First-principles data

monoclinic hafnium dioxide (space group P2₁/c), Mg(Hf) defect, total magnetization (μB): 1 for q = +1, 0 for q = 0 by HISS (remark: the same atoms are lower as another defect) => configuration coordinate displacement ΔQ for the +1/0 transition 3.00 amu^½ Å, maximum ionic displacement between the +1 and 0 charge states 0.22 Å